Q: What does r2SCAN+D3(BJ) give for SnSSe (space group P6_3mc, hexagonal)?
A: The lattice parameter along the a axis is 3.742 Å and the unit cell dimension c is 12.22 Å.

Task: estimate the HSE12 result for a (010)-oriented CdMgSSe surface (space group Pm, monoclinic) (6.2 Å thick film).
Answer: EA 3.27 eV

Q: What does SevenNet-l3i5 (machine-learned potential) give for a (10-11)-oriented Mo3Ti4 surface (space group R-3m, rhombohedral) (11.3 Å thick film)?
A: The surface energy σ is 1.92 J/m2.

Q: What does r2SCAN+rVV10 give for a neutral C vacancy in KAg3CdC6N6 (space group P312) (34-atom cell)?
A: The total spin magnetic moment of the cell is 2 μB and the largest on-site spin moment is 1.530 μB.

Q: What does HSE06 give for a neutral Ba(Ti) center in Ti2Ba2O5 (space group P4/mmm, tetragonal) (36-site supercell)?
A: The average DOS within approximately ±0.4 eV of the Fermi level is 0.233 states/eV per atom.

Q: What does r2SCAN give for a neutral V(Si) center (9-fold site) in Ru2Zr3Si4 (space group C2/m, monoclinic) (27-site supercell)?
A: The average nearest-neighbor outward relaxation at the defect site is -0.026 Å and the maximum change in position of a host atom is 0.202 Å.

Task: estimate the r2SCAN result for C substituting for N (site 4 of 6) in AlB2N3 (space group Pm) (1 in 36).
Answer: lattice parameter along the a axis 4.824 Å, b-axis length 2.737 Å, unit cell dimension c 6.685 Å, ⟨d_NN⟩ (dopant site, 4-fold coordination) 1.750 Å and relative variation of the volume per atom 0.307 %

Q: What does HSE06 give for a (100)-oriented RhNb surface (space group Pmma, orthorhombic) (6.8 Å thick film) (remark: doubtful: it includes the strain energy of another functional's geometry)?
A: The surface energy σ is 2.49 J/m2.

Q: What does HSE06 give for an As(Si) center (site 5 of 8) in GeSi8C (space group Imm2, orthorhombic) (1 in every 40 substituted)?
A: The energy of substitution is 0.36 eV.

Q: What does CAM-B3LYP give for an Ag(Hg) center (site 2 of 4) in Hg2BeTe3 (space group P3m1, trigonal) (with 6.25% silver)?
A: The theoretical maximum gap around the Fermi energy is 1.153 eV and the theoretical HOMO-LUMO energy gap ΔE_HL is 0.000 eV.

Task: estimate the r2SCAN+D3(BJ) result for the (110) surface of MgAuSb (space group F-43m) (6.8 Å film).
Answer: theoretical electronic band gap 0.00 eV

Task: estimate the PBEsol+D3(BJ) result for SrBeAsH (space group P3m1).
Answer: directionally averaged hole effective mass (harmonic mean) 1.644 m₀

Q: What does HSE06 give for a (0001)-oriented Ga3Cu3Rh surface (space group P6_3/m, hexagonal) (8.2 Å thick film)?
A: The average DOS within approximately ±0.2 eV of the Fermi level is 0.244 states/eV per atom.

Q: What does r2SCAN give for a neutral H(i) center in AlPt5 (space group P-62m, hexagonal) (36-atom supercell, Al-rich conditions)?
A: The formation energy is 0.67 eV.

Q: What does HLE17 give for the (010) surface of orthorhombic BeSiN2 (space group Pna21) (5.7 Å film)?
A: The EA is 3.17 eV.

Q: What does r2SCAN give for a neutral Nb(Au) center in ZnAuNb4C2 (space group P-6m2, hexagonal) (32-site supercell)?
A: The average nearest-neighbor outward relaxation at the defect site is -0.003 Å and the maximum change in position of a host atom is 0.056 Å.